{"formula": "interstitial H in amorphous In-Al oxide (In:Al = 2:1)", "case": "charge +1, as a hydroxyl whose O is bonded to In at 2.24 Å, In at 2.26 Å, In at 2.30 Å, with the next O 1.8 Å from H", "xc": "r²SCAN", "remark": "a learned potential made the glass; this method's wavenumbers just missed their lab check", "O-H stretching vibration wavenumber without anharmonic correction [cm^-1]": 3145, "O–H bond length [Å]": 0.996, "Bader charge of H [e]": 0.61}